* BaAg2SiS2Te2 (C2, #5): DFT-PBEsol mean electron effective mass 0.46 electron masses
* BeTl2GeTe4 (I-42m), (001) surface, 9.8 Å film: DFT-r2SCAN ionization potential 4.95 eV
* SnZrBr6 (R-3, #148), (11-20) surface plane, film thickness 6.8 Å: HISS calculated band gap 3.87 eV
* Ti7Nb3Ga3Sb3 (P-62m, #189), neutral Ti vacancy (8-fold site), 32-site supercell, all Δμ = 0 relative to the elemental phases: DFT-PBEsol formation energy 1.80 eV
* Sr2Ni4SnSb3 (P-4m2, #115), neutral Sn-on-Ni antisite defect (site 1 of 3), calculated in a cell of 30 atoms: r2SCAN-L density of states within about 0.4 eV of the Fermi level 0.524 states/eV per atom
* 4H-SiC, B substituting for C (site 2 of 2), substitution level 1/16: DFT-PBEsol (remark: doubtful) substitution energy 2.06 eV
* InGa3Al4As8 (Pm), neutral As vacancy (site 7 of 8), 64-atom cell: DD-RSH-CAM calculated widest gap near the Fermi level 0.639 eV, net spin moment of the cell 1 μB, largest spin moment on one atom 0.093 μB
* FeAl (Imma, #74), (001) surface plane, film thickness 16.3 Å: MS-PBEl work function 4.34 eV
* LaH2I (P-3m1, #164): r2SCAN+D3(BJ) mean electron effective mass 1.03 electron masses
* Sc6Ru5Sn (Immm): DFT-PBEsol (remark: without LO-TO splitting) highest zone-center phonon frequency 303 cm⁻¹
* ordered MgZr0.5Ti0.5O3 (P21/c, #14): DFT-PBEsol (remark: doubtful: the cell and its end members may not have kept one structure) energy of mixing from MgTiO3 and MgZrO3 in the Pnma structure 12.94 meV/atom
* Mg13Co (C2/m, #12), neutral Mg vacancy (site 2 of 5), supercell of 28 atoms, under magnesium-rich conditions: DFT (LDA) (remark: doubtful: it includes the strain energy of another functional's geometry) formation energy 1.03 eV
* phenacite-type Ge3N4, Ni substituting for Ge, substitution level 1/18: PBEsol+SOC (remark: doubtful: the moment doesn't fit the electron count, so bands are partly filled on this k-mesh) net spin moment of the cell 3.82 μB, largest spin moment on one atom 1.664 μB, largest orbital moment on one atom, in size 0.089 μB
* ordered Ga0.75Al0.25P0.25As0.75 (Pmm2, #25), Zn substituting for Al, substitution level 1/4: DFT (LDA) (remark: doubtful: it includes the strain energy of another functional's geometry) substitution energy 1.03 eV
* Ti2Ru (I4/mmm), (100) surface, 6.1 Å film: r2SCAN+rVV10 density of states within about 0.2 eV of the Fermi level 1.152 states/eV per atom
* Rh3Al (I4/mmm), Ge substituting for Al, 1 in 8: r2SCAN+rVV10 substitution energy 0.96 eV